Relaxed structures from a DFT study of an O vacancy near the interface of Al2O3 on Al0.25Ga0.75N(0001)

They can include metastable forms and reference structures, such as a clean host or a free molecule. Learned potentials proposed many of the starting structures, and made any amorphous part.

A periodic cell (Al142Ga112H8N150O157, charge +1, net moment 1 μB), relaxed in HSE06:
569
Lattice="11.037 11.47 0 -11.92 11.47 0 -0.3357 -0.4538 23.5157" pbc="T T T"
N -8.434 12.359 0.022
N 3.046 12.356 0.018
N -6.349 14.653 0.045
N 5.131 14.65 0.046
N 2.525 4.001 0.129
N -0.532 4.795 0.124
N -3.641 5.496 0.073
N 0.796 10.092 0.065
N 2.084 15.469 0.121
N -0.973 16.266 0.119
N -4.083 16.967 0.071
N 0.357 21.565 0.07
N 0.353 1.685 0.211
N 4.708 6.292 0.205
N -4.566 8.595 0.19
N 6.916 8.597 0.19
N -0.09 13.154 0.206
N -3.203 13.87 0.16
N 8.279 13.869 0.16
N 4.263 17.762 0.209
N 1.73 7.082 0.287
N -1.445 7.845 0.331
N -7.539 9.332 0.255
N 3.942 9.33 0.258
N -2.371 10.924 0.332
N 9.111 10.924 0.333
N -5.392 11.636 0.326
N 6.09 11.635 0.324
N 1.288 18.553 0.286
N -1.883 19.316 0.329
Al -6.752 12.932 0.734
Al 4.728 12.93 0.732
Ga 1.737 13.65 0.726
Ga -9.742 13.651 0.734
Ga -4.577 15.191 0.693
Ga 6.902 15.19 0.692
Ga -1.007 3.006 0.76
Ga 1.217 5.256 0.814
Ga -1.914 6.001 0.813
Ga -4.946 6.765 0.783
Ga -8.917 10.627 0.766
Ga 2.56 10.625 0.762
Ga -0.529 11.341 0.809
Ga -1.449 14.477 0.755
Ga -7.604 15.937 0.773
Ga 3.874 15.935 0.77
Ga 0.777 16.726 0.808
Ga -2.353 17.472 0.811
Ga -5.386 18.238 0.785
Ga -0.967 22.812 0.816
Al 3.482 7.574 0.852
Ga 0.349 8.354 0.856
Ga -2.82 9.095 0.902
Ga 8.662 9.096 0.903
Al -5.821 9.838 0.865
Al 5.66 9.838 0.867
Al -3.644 12.19 0.887
Al 7.837 12.19 0.888
Al 3.04 19.046 0.851
Ga -0.09 19.825 0.857
N -0.969 2.97 2.713
N 4.31 4.493 2.733
N -4.963 6.8 2.739
N 6.516 6.801 2.741
N 3.393 7.561 2.739
N -8.933 10.671 2.728
N 2.545 10.669 2.723
N -6.756 12.868 2.679
N 4.724 12.864 2.676
N -9.772 13.641 2.709
N 1.707 13.64 2.702
N -1.411 14.442 2.709
N -4.53 15.199 2.694
N 6.95 15.196 2.692
N 3.868 15.961 2.73
N 2.951 19.033 2.739
N 1.234 5.302 2.766
N -1.874 6.013 2.767
N 0.387 8.308 2.797
N -2.762 9.091 2.818
N 8.718 9.092 2.821
N -5.827 9.893 2.752
N 5.654 9.891 2.753
N -0.537 11.371 2.752
N 10.943 11.372 2.759
N -3.686 12.155 2.766
N 7.794 12.153 2.766
N 0.792 16.774 2.761
N -2.315 17.485 2.767
N -0.054 19.78 2.799
Ga 3.862 9.367 3.35
Al -5.425 11.654 3.341
Al 6.055 11.653 3.342
Al -8.483 12.403 3.343
Al 2.996 12.401 3.338
Ga -6.288 14.666 3.326
Ga 5.191 14.664 3.321
Ga 2.102 15.446 3.345
Ga 0.359 1.699 3.36
Ga 2.545 3.977 3.352
Ga -0.536 4.747 3.384
Ga -3.654 5.503 3.359
Ga 4.747 6.285 3.357
Al 1.676 7.045 3.377
Ga -1.417 7.806 3.382
Ga -4.534 8.579 3.406
Ga 6.947 8.58 3.41
Ga -7.617 9.368 3.352
Ga 0.803 10.116 3.397
Ga -2.322 10.89 3.392
Ga 9.158 10.891 3.397
Ga -0.082 13.168 3.352
Ga -3.191 13.948 3.355
Ga 8.287 13.946 3.357
Ga -0.976 16.219 3.38
Ga -4.095 16.976 3.361
Ga 4.305 17.754 3.353
Al 1.235 18.516 3.377
Ga -1.857 19.278 3.385
Ga 0.362 21.587 3.403
N -5.404 11.65 5.244
N 6.077 11.646 5.245
N 0.311 1.722 5.32
N -2.699 2.474 5.318
N 2.544 3.977 5.307
N -0.554 4.705 5.344
N -3.671 5.542 5.314
N -6.688 6.314 5.312
N 4.792 6.315 5.316
N 1.662 7.034 5.277
N -1.448 7.836 5.333
N -7.642 9.388 5.305
N 3.837 9.386 5.303
N -10.655 10.128 5.35
N 0.823 10.126 5.343
N -2.31 10.838 5.345
N -8.518 12.369 5.263
N 2.961 12.365 5.257
N -0.13 13.191 5.311
N -3.14 13.947 5.317
N -6.279 14.686 5.289
N 5.2 14.682 5.282
N 2.1 15.446 5.298
N -0.995 16.179 5.341
N -4.113 17.016 5.319
N 1.221 18.507 5.277
N -1.887 19.309 5.338
N -4.495 8.563 5.359
N 6.985 8.562 5.364
N 9.17 10.839 5.352
Ga 2.095 2.193 5.949
Al -0.978 2.957 5.948
Ga -4.067 3.732 5.917
Ga 4.318 4.511 5.899
Ga 1.219 5.253 5.95
Ga -1.877 6.025 5.92
Al -4.952 6.805 5.908
Al 6.525 6.807 5.915
Ga -8.051 7.582 5.916
Ga 3.425 7.582 5.915
Ga 0.343 8.327 5.932
Al -2.747 9.084 5.926
Al 8.732 9.086 5.934
Ga -5.85 9.869 5.915
Ga 5.628 9.867 5.917
Al -8.929 10.633 5.928
Al 2.548 10.63 5.924
Ga -3.637 12.149 5.92
Ga 7.84 12.149 5.927
Ga -6.747 12.9 5.904
Ga 4.732 12.897 5.901
Ga 1.654 13.661 5.941
Al -1.415 14.429 5.94
Ga -4.507 15.205 5.917
Ga 3.876 15.975 5.889
Ga 0.781 16.724 5.947
Ga -2.316 17.498 5.92
Ga -0.095 19.798 5.938
Ga -0.091 -0.081 5.965
Ga -0.534 11.389 5.956
N 4.274 4.505 7.85
N -4.946 6.806 7.797
N 6.527 6.809 7.809
N -2.727 9.097 7.824
N 8.753 9.099 7.833
N -8.91 10.612 7.833
N 2.566 10.604 7.827
N 3.83 15.964 7.832
N -0.056 -0.05 7.926
N 2.061 2.23 7.932
N -0.981 2.904 7.862
N -4.042 3.698 7.871
N 1.251 5.224 7.929
N -1.86 6.009 7.863
N -8.045 7.625 7.872
N 3.428 7.621 7.87
N 0.345 8.316 7.882
N -5.893 9.88 7.867
N 5.582 9.872 7.87
N -0.5 11.419 7.915
N -3.636 12.174 7.882
N 7.84 12.172 7.89
N -6.76 12.919 7.862
N 4.72 12.911 7.856
N 1.621 13.696 7.92
N -1.414 14.377 7.852
N -4.479 15.173 7.876
N 0.812 16.698 7.926
N -2.3 17.484 7.865
N -0.091 19.788 7.89
Ga -6.72 6.297 8.411
Ga 4.75 6.313 8.43
Ga -4.517 8.616 8.431
Ga 6.963 8.62 8.441
Al -3.161 13.916 8.442
Ga -6.29 14.708 8.438
Ga 5.185 14.703 8.437
Al 0.33 1.692 8.543
Al -2.731 2.447 8.459
Al 2.573 3.974 8.482
Ga -0.572 4.718 8.504
Ga -3.638 5.52 8.462
Ga 1.675 7.054 8.498
Ga -1.423 7.791 8.498
Al -7.622 9.38 8.471
Al 3.852 9.371 8.471
Ga -10.666 10.096 8.539
Ga 0.806 10.094 8.527
Ga -2.283 10.883 8.49
Ga 9.196 10.888 8.5
Ga -5.417 11.665 8.503
Ga 6.057 11.657 8.508
Ga -8.524 12.394 8.515
Ga 2.956 12.388 8.507
Al -0.106 13.157 8.531
Al 2.133 15.439 8.474
Ga -1.008 16.19 8.497
Ga -4.077 17 8.461
Ga 1.24 18.524 8.505
Ga -1.859 19.266 8.504
N -2.703 2.465 10.343
N -6.708 6.275 10.332
N -3.122 13.936 10.324
N 2.662 3.988 10.398
N -3.666 5.532 10.411
N 4.763 6.301 10.372
N -1.422 7.757 10.447
N -4.538 8.695 10.367
N 6.946 8.696 10.381
N -7.623 9.419 10.373
N 3.849 9.405 10.374
N -2.262 10.879 10.438
N 9.22 10.884 10.45
N -6.304 14.744 10.387
N 5.162 14.734 10.376
N 2.213 15.448 10.387
N -4.106 17.013 10.416
N 0.307 1.686 10.497
N -0.6 4.696 10.479
N 1.676 7.026 10.47
N -10.62 10.047 10.51
N 0.846 10.042 10.494
N -5.454 11.683 10.478
N 6.017 11.659 10.478
N -8.549 12.37 10.497
N 2.929 12.355 10.481
N -0.127 13.147 10.485
N -1.038 16.17 10.473
N 1.256 18.5 10.482
N -1.852 19.231 10.457
Ga -4.074 3.714 10.912
Ga 1.234 5.202 10.89
Ga -4.972 6.862 10.949
Ga -4.485 15.183 10.872
Ga 0.8 16.671 10.886
Al -1.024 2.932 11.041
Al 4.392 4.571 10.979
Ga 6.511 6.874 10.965
Ga -7.978 7.596 10.968
Ga 3.461 7.592 11.047
Ga -2.732 9.104 10.992
Ga 8.756 9.11 11
Al -5.877 9.903 10.978
Al 5.587 9.888 10.99
Ga -3.622 12.159 11.045
Ga -6.799 12.989 11.026
Ga 4.685 12.977 11.026
Al -1.441 14.4 11.022
Al 3.943 16.028 10.982
Ga 2.082 2.241 11.068
Ga 0.331 8.257 11.134
Al -8.92 10.606 11.123
Al 2.546 10.595 11.101
Ga 7.841 12.155 11.057
Ga 1.651 13.696 11.056
Ga -0.094 19.726 11.144
Ga -1.941 6.007 11.165
Ga -11.973 11.293 11.177
Ga -0.501 11.284 11.172
Ga -2.372 17.48 11.163
H -3.542 12.208 12.585
H 7.875 12.18 12.598
O 1.179 5.003 12.725
O -4.869 7.332 12.716
O 6.6 7.363 12.739
O 5.297 9.833 12.739
O -6.121 9.885 12.72
O -4.501 14.795 12.712
O 6.895 14.838 12.746
O -7.081 16.236 12.733
O 0.725 16.461 12.719
O -7.595 7.473 12.771
O -2.408 8.955 12.816
O 4.288 16.218 12.751
O -2.838 20.434 12.828
O -1.08 2.982 12.867
O -8.864 10.811 12.931
O 2.58 10.759 12.901
O 4.314 13.472 12.852
O -7.195 13.562 12.888
O -1.471 14.43 12.856
O 1.873 2.472 12.988
O -2.468 6.108 13.003
O 0.241 7.882 13.043
O -0.249 10.729 12.983
O 1.454 13.889 12.986
O -2.918 17.57 13.002
O -0.663 22.213 12.987
O -0.203 19.348 13.059
Al -3.314 7.639 13.548
Al -6.1 14.842 13.519
Al 5.255 14.846 13.623
Al -3.721 19.107 13.562
Al 0.483 3.593 13.67
Al -6.141 8.267 13.689
Al -3.087 14.289 13.714
Al 0.104 15.025 13.662
Al -2.729 2.845 13.75
Al 0.844 6.385 13.776
Al 5.449 8.32 13.792
Al -7.278 10.7 13.814
Al 4.136 10.714 13.844
Al 3.549 17.5 13.794
Al 0.39 17.835 13.789
Al -0.908 9.191 13.938
Al -1.315 20.691 13.931
Al 2.9 13.616 13.978
Al -8.617 13.731 14.005
Al 4.031 5.577 14.11
Al 1.128 11.148 14.177
Al -10.325 11.192 14.192
O -0.359 5.346 14.577
O 2.442 6.231 14.632
O 8.259 12.739 14.621
O -3.241 12.757 14.632
O -0.815 16.802 14.587
O 1.967 17.634 14.648
O -4.506 8.547 14.745
Al -2.148 5.702 14.79
O 5.09 6.772 14.825
O 6.99 8.555 14.789
O 5.126 11.817 14.817
O -6.386 11.861 14.797
O 3.721 14.977 14.847
Al -2.593 17.151 14.8
O -6.369 6.763 14.908
O 4.231 9.249 14.853
O -7.218 9.291 14.861
O -7.902 15.305 14.86
O -1.876 7.598 14.983
O 2.687 12.125 14.974
O -8.834 12.275 15.018
O -2.942 15.403 15.023
O -2.345 19.05 14.993
O 0.44 0.82 15.056
O -2.443 3.948 15.051
O 0.74 9.651 15.119
O -2.005 10.193 15.107
O 9.504 10.19 15.118
O 0.002 12.268 15.063
O -5.339 14.402 15.082
O 6.267 14.363 15.074
O 0.329 21.152 15.125
Al -1.752 11.91 15.263
Al 9.735 11.919 15.263
O 0.859 3.367 15.397
Al -4.888 12.544 15.424
Al 6.617 12.535 15.427
O 0.417 14.817 15.399
O -3.955 5.84 15.525
O -4.423 17.303 15.526
Al -3.471 9.532 15.831
Al 8.056 9.53 15.871
Al -4.964 7.227 16.003
Al 6.541 7.225 16.045
Al -3.974 4.129 16.18
Al -4.44 15.594 16.178
Al -0.128 4.744 16.322
Al -7.413 12.229 16.34
Al -0.548 16.204 16.324
Al 2.329 6.389 16.429
O -4.216 11.001 16.389
O 7.3 10.994 16.416
Al 4.09 12.213 16.354
Al 1.916 17.819 16.418
Al 0.56 1.941 16.551
Al -7.446 9.026 16.552
Al 4.019 9.022 16.565
Al 0.11 13.397 16.559
Al 3.909 15.32 16.589
Al -7.568 15.383 16.65
O -8.964 8.101 16.723
O 2.494 8.125 16.732
O -1.155 1.286 16.783
O -1.735 5.689 16.81
O 0.715 6.167 16.833
Al 0.968 9.134 16.776
O -1.608 12.753 16.775
O -2.178 17.13 16.793
O 0.29 17.624 16.847
Al 0.553 20.586 16.767
Al -1.831 7.471 16.906
Al -2.256 18.912 16.921
O -3.493 8.164 16.97
O -5.767 12.799 17.019
O 5.726 12.788 17.023
O -3.926 19.614 16.993
O 3.383 13.719 17.135
O -8.086 13.774 17.104
O -6.169 7.941 17.216
O 5.292 7.906 17.203
O 5.49 15.874 17.227
O 3.262 5.173 17.298
O -0.687 8.79 17.303
O -7.537 10.666 17.28
O 3.962 10.651 17.29
O -5.988 15.92 17.259
O 2.82 16.575 17.282
O -1.115 20.245 17.289
O -0.2 3.418 17.547
O -0.646 14.878 17.547
O -2.984 3.702 17.665
O -3.44 15.16 17.654
Al -4.758 11.745 17.917
Al 6.738 11.75 17.93
Al -2.314 13.848 17.948
Al -1.86 2.389 17.951
O -10.386 12.808 17.986
O 1.062 12.795 18.001
O -9.92 9.807 18.359
O 1.555 9.814 18.363
Al -2.404 5.246 18.556
O -3.438 12.566 18.636
O 8.055 12.577 18.649
Al -2.839 16.696 18.556
Al -8.668 13.709 18.791
Al 2.831 13.703 18.818
O -2.19 18.55 18.834
O -1.758 7.117 18.855
Al -6.419 7.584 18.941
Al 5.059 7.582 18.949
Al -1.212 9.213 18.981
Al -1.625 20.704 18.961
O -5.588 10.704 19.077
O 5.907 10.701 19.084
Al -10.39 11.394 19.098
Al 1.07 11.389 19.109
Al -6.032 16.022 19.097
Al 5.444 16.015 19.05
O 2.102 3.607 19.196
O 3.734 8.733 19.24
O -2.809 10.019 19.217
O 8.69 10.016 19.208
Al -7.405 10.57 19.209
Al 4.086 10.57 19.219
O -0.644 10.925 19.194
O 1.663 15.057 19.213
Al 2.481 16.687 19.246
O -1.07 22.412 19.172
Al 0.274 3.381 19.336
Al 2.914 5.236 19.265
O 4.64 5.924 19.321
O 1.669 6.572 19.35
O -7.747 8.733 19.251
Al -0.167 14.825 19.336
O 4.201 17.389 19.293
O 1.236 18.03 19.349
O -0.916 2.072 19.479
O -0.839 4.852 19.487
Al 1.932 8.376 19.524
O -8.523 12.003 19.456
O 2.957 11.993 19.467
O -1.377 13.531 19.477
O -7.148 14.665 19.522
O 4.343 14.663 19.529
O -1.278 16.3 19.494
Al 1.492 19.835 19.523
O -3.955 5.119 19.573
Al -2.088 11.861 19.569
Al 9.409 11.874 19.57
O -4.383 16.582 19.582
Al -0.199 6.58 19.699
Al -4.384 9.608 19.731
Al 7.115 9.603 19.727
Al -0.633 18.035 19.689
O -5 8.018 19.811
O 6.486 8.018 19.801
O -0.337 19.894 19.943
O 0.108 8.432 19.958
O -10.339 11.126 21.015
O 1.139 11.125 21.02
O 0.544 3.543 21.215
O 3.033 5.042 21.18
O -7.512 10.529 21.184
O 3.978 10.525 21.186
O -5.217 13.477 21.223
O 6.267 13.475 21.227
O 0.099 14.991 21.218
O 2.596 16.507 21.173
O -9.444 8.587 21.341
O 2.043 8.591 21.341
O -2.648 11.997 21.292
O 8.845 11.999 21.292
O -8.526 13.673 21.432
O 2.959 13.67 21.426
Al -6.709 14.32 21.426
Al 4.778 14.327 21.425
O -6.135 16.149 21.405
O 5.341 16.151 21.423
O -2.55 3.768 21.48
Al -3.899 5.045 21.517
O -0.682 6.286 21.459
O -4.26 9.676 21.5
O 7.238 9.672 21.495
O -2.993 15.233 21.484
Al -4.332 16.514 21.524
O -1.12 17.753 21.451
O -3.476 6.843 21.608
O -6.673 7.557 21.599
O 4.815 7.561 21.596
O -1.47 9.196 21.626
Al 0.465 9.52 21.632
Al -8.746 11.846 21.558
Al 2.737 11.843 21.552
O -3.911 18.315 21.607
O -1.897 20.669 21.628
Al 0.027 20.993 21.636
Al -0.895 4.466 21.727
Al -1.334 15.929 21.717
Al 2.232 3.557 21.765
Al -4.87 7.992 21.76
Al 6.617 7.994 21.762
Al -3.603 13.508 21.781
Al 7.882 13.51 21.781
Al 1.792 15.022 21.753
Al 4.461 5.814 21.853
Al -7.823 8.922 21.904
Al 3.661 8.922 21.91
Al 4.015 17.281 21.859
Al -1.867 7.46 22.022
Al -2.746 10.394 22.029
Al 8.745 10.396 22.031
Al -2.298 18.93 22.019
H 0.012 1.208 22.708
H -0.432 12.679 22.702
H 1.364 6.65 22.784
H -5.698 11.162 22.817
H 5.785 11.162 22.816
H 0.922 18.124 22.783
